First-principles data

single Cu adatom on Mo(110) with 0.25 ML Ga substituted into the top layer
functional: transition-state theory on RPBE with r2SCAN+rVV10's prefactor
remark: not checked against measurements; the added element's arrangement is assumed; the prefactor is assumed, and may be tenfold off
Γex per path for adatom exchange with a surface atom at 25 °C: 4.6e-05 s⁻¹
Γex per path for adatom exchange with a surface atom at 100 °C: 0.093 s⁻¹
Γex per path for adatom exchange with a surface atom at 250 °C: 540 s⁻¹
Γex per path for adatom exchange with a surface atom at 400 °C: 66000 s⁻¹